Calculated properties

We ran LDA on ordered ZrIn0.5Al0.5 in P4/mmm and found that its near-Fermi-level density of states (DOS, window half-width ≈ 0.2 eV) is 0.710 states/eV per atom and its average Fermi velocity is 3.947 10⁵ m/s.
We ran AM05 on NbRuPdCu in Pmmm (keeping the NbRuNiCu lattice) and found that its near-Fermi-level density of states (DOS, window half-width ≈ 0.2 eV) is 0.265 states/eV per atom and its average Fermi velocity is 4.629 10⁵ m/s.
We ran r2SCAN on hcp Pd in P63/mmc and found that its near-Fermi-level density of states (DOS, window half-width ≈ 0.2 eV) is 2.256 states/eV per atom, its G_Hill is 31.42 GPa, its Hill-averaged Young's modulus is 89.18 GPa, its C11 is 239.9 GPa, its C12 is 193.1 GPa and its C13 is 130.5 GPa. In experiments on Pd (Fm-3m), the shear modulus is 43 GPa (polycrystal). In experiments on Pd (fcc, Fm-3m), the Young's modulus is 123 GPa.
We ran MS2 on AgCu7 in Fm-3m and found that its near-Fermi-level density of states (DOS, window half-width ≈ 0.2 eV) is 0.315 states/eV per atom.
We ran HISS on W2RuCu in Cmmm (on the lattice of W2RuPt) and found that its near-Fermi-level density of states (DOS, window half-width ≈ 0.2 eV) is 0.381 states/eV per atom.
When PdPtSi2 in Pmn21 (keeping the CoPtSi2 lattice) is calculated with HSE06, the near-Fermi-level density of states (DOS, window half-width ≈ 0.2 eV) is 0.170 states/eV per atom.
We ran PBEsol+SOC on Hf6Ga2C in P4/mmm and found that its near-Fermi-level density of states (DOS, window half-width ≈ 0.2 eV) is 0.781 states/eV per atom.
We ran r2SCAN on Pd5InSb in P4/mmm and found that its near-Fermi-level density of states (DOS, window half-width ≈ 0.2 eV) is 0.191 states/eV per atom.
We ran HSE06 on TaMoGe2Si2 in Amm2 and found that its near-Fermi-level density of states (DOS, window half-width ≈ 0.2 eV) is 0.228 states/eV per atom.
When NbRuNiAl in I-4m2 (at 2 GPa) is calculated with HSE06, the near-Fermi-level density of states (DOS, window half-width ≈ 0.2 eV) is 0.108 states/eV per atom.
We ran HSE06 on Li in Im-3m (+1.2% uniaxial strain along [001]) and found that its near-Fermi-level density of states (DOS, window half-width ≈ 0.2 eV) is 0.400 states/eV per atom, its average Fermi velocity is 10.15 10⁵ m/s, its E(ε) − E(0) is -0.118 meV/atom and its σ (uniaxial, tension positive) is -0.033 GPa.
We ran HSE06 on Nb2Au in P4/nmm and found that its near-Fermi-level density of states (DOS, window half-width ≈ 0.2 eV) is 0.565 states/eV per atom.
We ran r2SCAN on Au3AsSe4 in P-43m (on the lattice of Ag3AsSe4) and found that its near-Fermi-level density of states (DOS, window half-width ≈ 0.2 eV) is 0.560 states/eV per atom.
We ran BEEF-vdW on Ag2InSnSb2 in R3m (uniaxial strain ε = -1.5% along [0001]) and found that its near-Fermi-level density of states (DOS, window half-width ≈ 0.2 eV) is 0.438 states/eV per atom, its E(ε) − E(0) is 0.191 meV/atom and its σ (uniaxial, tension positive) is -0.299 GPa.
When B19 CdAu in Pmma (keeping the ZrAu lattice) is calculated with HLE17, the near-Fermi-level density of states (DOS, window half-width ≈ 0.2 eV) is 0.304 states/eV per atom and the average Fermi velocity is 12.50 10⁵ m/s.
When NiPtSn2 in P-3m1 (keeping the NiPtBi2 lattice) is calculated with PBEsol, the near-Fermi-level density of states (DOS, window half-width ≈ 0.2 eV) is 0.495 states/eV per atom and the average Fermi velocity is 7.668 10⁵ m/s.
We ran r2SCAN+rVV10 on SnPb3Ge4 in P3m1 and found that its near-Fermi-level density of states (DOS, window half-width ≈ 0.2 eV) is 0.235 states/eV per atom.
When Cu2ZnAsS4 in I-42m is calculated with SG4, the near-Fermi-level density of states (DOS, window half-width ≈ 0.2 eV) is 0.383 states/eV per atom.
When WNi2 in P6/mmm is calculated with r2SCAN, the near-Fermi-level density of states (DOS, window half-width ≈ 0.2 eV) is 0.739 states/eV per atom, the average Fermi velocity is 4.431 10⁵ m/s, the G_Hill is 103.6 GPa, the Hill-averaged Young's modulus is 276.2 GPa, the C11 is 447.5 GPa and the C12 is 224.2 GPa.
We ran mBEEF on PdPtSb in F-43m and found that its near-Fermi-level density of states (DOS, window half-width ≈ 0.2 eV) is 0.568 states/eV per atom and its average Fermi velocity is 7.495 10⁵ m/s.
When rutile iridium oxide is calculated with PBEsol, the near-Fermi-level density of states (DOS, window half-width ≈ 0.2 eV) is 0.474 states/eV per atom, the direction-averaged Drude plasma frequency is 3.927 eV, the ωp (basal plane) is 4.224 eV, the Drude plasma energy ħω_p along the c axis is 3.251 eV, the orientation-averaged ρλ product is 11.97 10⁻¹⁶ Ω m² and the ρ0λ within the basal plane is 10.77 10⁻¹⁶ Ω m².
When VMoN in P4/nmm (keeping the NbMoN lattice) is calculated with rVV10, the near-Fermi-level density of states (DOS, window half-width ≈ 0.2 eV) is 0.787 states/eV per atom.
When RhCu5 in P4/mmm is calculated with HSE06, the near-Fermi-level density of states (DOS, window half-width ≈ 0.2 eV) is 0.401 states/eV per atom.
We ran optB88-vdW on TaNbCN in R3m and found that its near-Fermi-level density of states (DOS, window half-width ≈ 0.2 eV) is 0.288 states/eV per atom and its average Fermi velocity is 7.661 10⁵ m/s.
We ran HSE06 on Ti5Co in P4/mmm and found that its near-Fermi-level density of states (DOS, window half-width ≈ 0.2 eV) is 0.775 states/eV per atom and its largest local magnetic moment (spin contribution) is 1.627 μ_B.
When DyFe2O6 in P-31m is calculated with PBEsol (remark: doubtful), the near-Fermi-level density of states (DOS, window half-width ≈ 0.2 eV) is 1.090 states/eV per atom and the electron spin polarization in an energy window around EF is -17.72 %.
We ran PBEsol on PtAu3 in C2/m ((001)-plane biaxial strain: -1.2%) and found that its near-Fermi-level density of states (DOS, window half-width ≈ 0.2 eV) is 0.395 states/eV per atom, its average Fermi velocity is 7.842 10⁵ m/s, its E(ε) − E(0) is 1.753 meV/atom and its average in-plane stress (σxx + σyy)/2 (tensile > 0) is -1.386 GPa.
When ReB2-type ruthenium diboride (uniaxial strain ε = -1% along [0001]) is calculated with PBEsol, the near-Fermi-level density of states (DOS, window half-width ≈ 0.2 eV) is 0.343 states/eV per atom, the E(ε) − E(0) is 2.172 meV/atom and the σ (uniaxial, tension positive) is -7.853 GPa.
We ran vdW-DF3-opt1 on Ta2MoNi in P4/mmm and found that its near-Fermi-level density of states (DOS, window half-width ≈ 0.2 eV) is 0.913 states/eV per atom and its average Fermi velocity is 3.357 10⁵ m/s.
When La4Mg3Ga in R-3m (uniaxial strain ε = +3% along [1-100]) is calculated with HSE06, the near-Fermi-level density of states (DOS, window half-width ≈ 0.2 eV) is 0.920 states/eV per atom, the E(ε) − E(0) is 4.877 meV/atom and the σ (uniaxial, tension positive) is 1.653 GPa.
When Y6InBiO2 in Fm-3m (uniaxial strain ε = +0.5% along [110]) is calculated with SCAN, the near-Fermi-level density of states (DOS, window half-width ≈ 0.2 eV) is 0.897 states/eV per atom.
We ran SOGGA11 on WTaGeSi3 in Cm and found that its near-Fermi-level density of states (DOS, window half-width ≈ 0.2 eV) is 0.248 states/eV per atom.